## Ge$_2$SiC (P3m1, #156), Sb incorporated on the Ge sublattice (next to 1 C), substituted fraction x = 1/18
PBE+D3(BJ) results
D(E) averaged from about 0.4 eV below to about 0.4 eV above E$_F$: 0.186 states/eV per atom

## TaMoS$_2$Se$_2$ (P$\bar{6}$m2, #187), Cl incorporated on the S sublattice, substituted fraction x = 1/8
PBE+D3(BJ) results
D(E) averaged from about 0.4 eV below to about 0.4 eV above E$_F$: 0.296 states/eV per atom

## Fe$_3$CoB$_4$ (Pm, #6)
GGA-PBEsol results
D(E) averaged from about 0.4 eV below to about 0.4 eV above E$_F$: 0.746 states/eV per atom
spin polarization near E$_F$: -57.81 %
maximum local spin moment: 1.269 μ_B

## rhombohedral Sb (R-3m), Bi substituting for Sb, 1 in 32
GGA-PBEsol results
D(E) averaged from about 0.4 eV below to about 0.4 eV above E$_F$: 0.256 states/eV per atom

## Ge (P6$_3$/mmc, #194)
r²SCAN results
remark: doubtful
D(E) averaged from about 0.4 eV below to about 0.4 eV above E$_F$: 0.440 states/eV per atom

## Cu$_2$GaBi (P$\bar{6}$m2, #187), Ge incorporated on the Bi sublattice, substituted fraction x = 1/8
AM05 results
remark: doubtful
D(E) averaged from about 0.4 eV below to about 0.4 eV above E$_F$: 0.297 states/eV per atom

## Eu2GaAl3 (R-3m), neutral Ga-on-Al antisite, 24-atom cell
GGA-PBEsol results
D(E) averaged from about 0.4 eV below to about 0.4 eV above E$_F$: 1.307 states/eV per atom
spin polarization near E$_F$: 65.97 %
total magnetic moment per cell: 55.58 μ_B
maximum local spin moment: 6.529 μ_B

## LiPd2Sn (Fm-3m)
AM05 results
D(E) averaged from about 0.4 eV below to about 0.4 eV above E$_F$: 0.422 states/eV per atom

## bcc W, neutral interstitial H atom, 32-atom simulation cell
GGA-PBEsol results
D(E) averaged from about 0.4 eV below to about 0.4 eV above E$_F$: 0.474 states/eV per atom

## HfTiTa$_2$Si$_8$ (Pm, #6)
GGA-PBE results
D(E) averaged from about 0.4 eV below to about 0.4 eV above E$_F$: 0.418 states/eV per atom

## IrRh$_2$Al$_3$ (Cmmm, #65)
GGA-PBE results
remark: doubtful
D(E) averaged from about 0.4 eV below to about 0.4 eV above E$_F$: 0.276 states/eV per atom

## InCu3O2 (R-3m)
GGA-PBEsol results
D(E) averaged from about 0.4 eV below to about 0.4 eV above E$_F$: 0.120 states/eV per atom

## SrCa$_3$Mg$_8$ (P3m1, #156)
GGA-PBEsol results
D(E) averaged from about 0.4 eV below to about 0.4 eV above E$_F$: 0.696 states/eV per atom
ΔE$_{mix}$ vs. P63/mmc CaMg$_2$ and P63/mmc SrMg$_2$: 2.550 meV atom⁻¹

## C15 YIr2 (Fd-3m)
GGA-PBEsol results
D(E) averaged from about 0.4 eV below to about 0.4 eV above E$_F$: 0.761 states/eV per atom

## Si$_2$CGe (P$\bar{4}$m2, #115)
GFN1-xTB (tight binding) results
D(E) averaged from about 0.4 eV below to about 0.4 eV above E$_F$: 0.105 states/eV per atom

## SnGe$_3$ (P$\bar{4}$m2, #115), neutral interstitial Li atom, 32-atom simulation cell
GGA-PBE results
D(E) averaged from about 0.4 eV below to about 0.4 eV above E$_F$: 0.127 states/eV per atom